DFT results

HSE06 hybrid DFT predicts that Ba2OsBiO6 (R-3) (at 1.5 GPa) (remark: not the ground state) has a lattice constant a of 6.005 Å, a lattice constant c of 14.51 Å, a crystal density of 8.462 g cm⁻³, an average nearest-neighbor distance of 2.151 Å, a minimum first-shell coordination distance d_min of Bi of 2.301 Å and a longest Bi bond length in the first coordination shell of 2.301 Å.
DFT (PBEsol) gives WNi (Cmcm) (remark: without LO-TO splitting) a highest Γ-point phonon frequency of 320 cm-1.
r2SCAN meta-GGA predicts that V₂Mn (I4/mmm) has a cell volume per atom of 12.1 Å^3/atom.
r2SCAN meta-GGA gives F (R-3m) (at 6 GPa) a calculated minimum vertical band gap of 2.747 eV.
DFT (PBEsol) predicts that Ga₂Al₂BAs₅ (R3m) (remark: without LO-TO splitting) has a highest Γ-point phonon frequency of 632 cm-1.
DFT (PBEsol) predicts that ZnGa₂Se₄ (P-42m) has an E_form of -0.61 eV/atom.
DFT (PBEsol) predicts that TaW₃Si₈ (Pmmm) has a K0 of 222 GPa.
r2SCAN0 gives BeZnTe₂ (R3m) a calculated electronic band gap of 3.51 eV.
r2SCAN+D3(BJ) predicts that RbMgRhCl₆ (P312) has a cell volume per atom of 27.6 Å^3/atom.
PBEsol on HSE06 bands with spin–orbit coupling gives Mg2SeTe (P4/mmm) an electron mobility averaged over all directions at 300 K of 110.0 cm²/Vs, a basal-plane electron mobility at 300 K of 107.9 cm²/Vs and an electron mobility along the c axis at 300 K of 114.1 cm²/Vs.
r2SCAN meta-GGA predicts that MoPt2-type CrNi₂ has a lowest zone-center optical phonon frequency (negative if imaginary) of 187.1 cm-1.
HSE06 hybrid DFT predicts that ScZr₅ (P-62m) (remark: without LO-TO splitting) has a highest Γ-point phonon frequency of 225 cm-1.